{"formula": "I-copper tungsten sulfide", "xc": "r2SCAN + spin-orbit coupling", "equilibrium electron-hole pair density of the undoped crystal at 900 K [per cm³]": 2.4e+16}
{"formula": "Ag4HfSe4", "sg": "I-42m", "xc": "DFT-HSE06", "optical dielectric constant": 6.14, "n": 2.48, "birefringence": 0.047, "below-gap reflectance": 0.181, "αel [Å³ per formula unit]": 34.5}
{"formula": "double perovskite LiLa2SbO6", "xc": "DFT-r2SCAN", "largest phonon frequency in the Brillouin zone [cm⁻¹]": 668, "highest zone-center longitudinal optical phonon frequency [cm⁻¹]": 668, "mean vibrational frequency [cm⁻¹]": 322, "Debye temperature from the mean phonon frequency [K]": 618, "maximum phonon gap [cm⁻¹]": 24, "E_ZPE [meV per atom]": 59.9}
{"formula": "orthorhombic SrCa2Rh", "sg": "Cmcm", "case": "Ca 2p3/2 XPS peak", "xc": "DFT-HSE06", "electron binding energy with the Fermi level taken as zero [eV]": 345.12}
{"formula": "triclinic Cu3Mo2O8(OH)2", "sg": "P-1", "case": "at 300 K", "xc": "DFT-r2SCAN", "median free path ℓ of the phonons that carry heat [nm]": 13, "median group velocity vg of the heat carriers [km s⁻¹]": 2.3, "median relaxation time τ of the heat carriers [ps]": 5.5}
{"formula": "rhombohedral CoAl2Cr3S8", "sg": "R3m", "xc": "DFT-r2SCAN", "specific heat at constant volume at 298 K [kJ/(kg K)]": 0.575}
{"formula": "α-iron disilicide", "xc": "DFT-r2SCAN", "axial strain εa (%) at a volume strain of 1%": 0.39, "Δc/c (%) per 1% ΔV/V": 0.21}
{"formula": "rhombohedral InSbTe3", "sg": "R3m", "case": "valence-band holes", "xc": "r2SCAN + spin-orbit coupling", "remark": "The undoped crystal's own electrons and holes change the coefficient by 10 μV/K or more up to 10¹⁹ per cm³ at 300 K, up to 10²⁰ at 600 K and up to 10²⁰ at 900 K, and the second set's often at heavier doping and lower temperature too. Those values, of which some even have their sign reversed, hang on the overlap, and on giving electrons and holes the same relaxation time. r2SCAN can close a real gap. HSE06 gives these bands a gap of 0.12 eV", "thermoelectric power (TEP) at 300 K with doping of 1e+18 per cubic centimetre [uV/K]": -68, "thermoelectric power (TEP) at 300 K with doping of 1e+19 per cubic centimetre [uV/K]": -14, "thermoelectric power (TEP) at 300 K with doping of 1e+20 per cubic centimetre [uV/K]": 60, "thermoelectric power (TEP) at 300 K with doping of 1e+21 per cubic centimetre [uV/K]": 36}
{"formula": "trigonal zinc monosulfide", "sg": "P3m1", "case": "valence-band holes", "xc": "HSE06 + spin-orbit coupling", "thermoelectric power (TEP) at 900 K with doping of 1e+20 per cubic centimetre [uV/K]": 333}
{"formula": "ZnHfN2", "sg": "I41/amd", "xc": "DFT-r2SCAN", "cell volume per atom [Å³/atom]": 11}
{"formula": "cubic Mg6ZrO8", "sg": "Fm-3m", "case": "valence-band holes", "xc": "HSE06 + spin-orbit coupling", "maximum PF/τ at 300 K [×10¹⁰ W/(m K² s)]": 36, "maximum PF/τ at 600 K [×10¹⁰ W/(m K² s)]": 49, "maximum PF/τ at 900 K [×10¹⁰ W/(m K² s)]": 51}
{"formula": "rhombohedral platinum disulphide", "sg": "R-3m", "xc": "HSE06 + spin-orbit coupling", "Seebeck coefficient at zero doping and 900 K with 1/τ(E) ∝ DOS(E) [uV/K]": -296}